Compound, Symmetry, Theory, ΔE relative to R32 [meV per atom]
VAlO3, No. 148, MACE-MPA-0 (machine-learned potential), -12.48
β-Ag3SI, -, vdW-DF2, 28.09
LN-type ZnSnO3, -, rigid-ion Morse (force field), -64.14